Calculations on Pb3ZrTi2O9 [P4mm, No. 99] (+2% equibiaxial strain in (001), other strain components zero) with PBE yield a m_e* of 0.88 m0.
Calculations on Pb2ZrTiO6 [P4mm, No. 99] (biaxially strained by -2.4% in the (110) plane) with PBE yield a calculated bandgap energy of 2.26 eV.
Calculations on WNbAlC [P-3m1, No. 164] with LAK yield a N(E) within ~0.2 eV of E_F of 0.362 states/eV per atom.
Calculations on BaSrZrSnO6 [P42/m] with PBEsol yield a volume per atom of 13.9 Å^3/atom.
Calculations on TiSi6C7 [R3m, No. 160] (+1.5% equibiaxial strain in (0001), other strain components zero) with PBEsol yield a m_h* (harmonic average over directions) of 3.237 m0, a strain-induced change in total energy of 7.995 meV atom⁻¹ and a mean in-plane stress (negative in compression) of 7.818 GPa.
Calculations on K2TiTeO6 [Amm2, No. 38] with PW91 yield a N(E) within ~0.2 eV of E_F of 0.100 states/eV per atom.
Calculations on Ta4Co7Ag [C2/m, No. 12] with EAM (force field) yield a volume per atom of 13.7 Å^3/atom.
Calculations on Ga3AlO6 [Cm] (-1.5% biaxial strain in the (001) plane) with LDA yield a m_e* of 0.28 m0.